crystal, system, functional, remark, sublimation entropy at 298 K and 1 bar [J/(mol K)]
solid Bi(C7H14NS2)3 (C7H14NS2 has SMILES CCCCN(CC)C(=S)[S-]), "molecular crystal, space group P-1, 2 formula units per primitive cell", rev-vdW-DF2, "this method missed its lab check on differences between like compounds; probably too high, as the crystal has no thermal expansion or disorder; a very soft mode may overstate the entropy and pressure", 336
solid Os(C6H8)(C6H6) (C6H8 has SMILES C1=CCCC=C1), "P212121 molecular solid, Z(prim) = 4, packing assumed isostructural with the Ru analogue (hypothetical)", rev-vdW-DF2, "this method missed its lab check on differences between like compounds; probably too high, as the crystal has no thermal expansion or disorder", 207
solid Mn(C5H4tBu)2, "molecular crystal, space group P21/c, 2 formula units per primitive cell", rev-vdW-DF2, "this method missed its lab check on differences between like compounds; probably too high, as the crystal has no thermal expansion or disorder", 233
sublimation Hf2(acac)2(OiPr)6(s) → Hf2(acac)2(OiPr)6(g), "1-formula-unit primitive cell of a hypothetical P-1 molecular crystal, packed as in the analogous Zr compound", rev-vdW-DF2, "this method missed its lab check on differences between like compounds; probably too high, as the crystal has no thermal expansion or disorder", 337
solid Pt(C8H5F3NO)2 (C8H5F3NO has SMILES [O-]C(=Cc1ccccn1)C(F)(F)F), 2 formula units per primitive cell of the P-1 molecular crystal, rev-vdW-DF2, "this method missed its lab check on differences between like compounds; probably too high, as the crystal has no thermal expansion or disorder", 246